Calculated properties

Calculations on the reaction CH2NH* → CHNH* + H* on Si-terminated ZrSi2(021) (axes c < a < b) with RPBE//rev-vdW-DF2 (remark: not checked against measurements) yield an energy change of the surface reaction, each species adsorbed on its own of -0.08 eV.
Calculations on the etch step (*Si)2SiCl2 + F2(g) → (*Si)SiCl2F + *SiF (F2 breaking the Si-Si back bond; once the site has reacted with 1 Cl2) on Cl-terminated Si(111) with one Cl per top-layer Si atom (1.15 nm^2 surface supercell) with r2SCAN+rVV10 (remark: not checked against measurements; an adsorbed atom starts beneath the surface; includes the strain of a crowded layer; other bonds change too) yield an energy of reaction, separated reactants to product of -7.67 eV.